Computed values

| compound | symmetry | system | theory | electron band mass [m0] |
|---|---|---|---|---|
| BeLi2SiTe4 | P1 | +3% biaxial strain in the (001) plane | HSE | 0.60 |